## a 6-atom Ni cluster on θ-TaN(0001), with a full layer of NH in the places of the next N, lowest form found, unreacted with the surface
RPBE results
remark: the same calculation in r2SCAN+rVV10 missed its lab check; a much lower form may have been missed; a larger cell may hold a lower, longer shape; rests on an intact structure that is metastable against reacting with the surface; an idealized termination
fragmentation energy into adsorbed clusters of 3 and 3 atoms: 1.77 eV